r²SCAN gives Rb5Hg3F12 (#189) an EFG tensor eigenvalue Vzz for Hg of 17.5 ×10²¹ V/m², an EFG asymmetry parameter η at the Hg site of 0.03, a size of the Hg NMR quadrupolar coupling CQ of 164 MHz and a max. NQR freq. (Hg) of 81.9 MHz. DD-RSH-CAM predicts that Hf-site vanadium in LaCuHf2N4 (#63) has an E(1+/0) - E_VBM of 0.05 eV and an E_CBM - E(1+/0) of 0.97 eV. r²SCAN predicts that LaIrGaN (#129) has an EFG tensor eigenvalue Vzz for Ir of 20.9 ×10²¹ V/m² and an EFG asymmetry parameter η at the Ir site of 0.00. r²SCAN predicts that VCrGeC (#164) (remark: With all its spins parallel, the crystal lies 72 meV per spin above this order in r2SCAN, which is far more than in the model. So its spins don't follow the model, and none of these values can be relied on) has an antiferromagnetic transition temperature of 393 K, a T_ord (mean field) of 724 K, a magnon bandwidth of 295 meV, a maximum spin wave speed c_max of 15 km/s and a spin-wave velocity along the slowest direction of 6.4 km/s.